the gas-phase reaction PH2(tBu) + NH3 → PH2(NH2) + isobutane | ωB97M-V//PBE0-D3(BJ) (remark: not checked against measurements; the barrier from the reactants' complex may be much higher) | activation enthalpy at 298 K (one step, from separated reactants): 285.8 kJ/mol | Gibbs energy of activation at 298 K and 1 bar (one step, from separated reactants): 329 kJ/mol | Gibbs energy of activation at 500 K and 1 bar (one step, from separated reactants): 359 kJ/mol | Gibbs energy of activation at 700 K and 1 bar (one step, from separated reactants): 390 kJ/mol
α-Al2O3 (R-3c), interstitial Ru, net spin 1 μB at charge -1 and 0 μB at charge -2 | HSE06 (remark: one charge is never the lowest (negative U); such values missed their lab check) | emission width at 0 K (hole capture at charge -2): 0.62 eV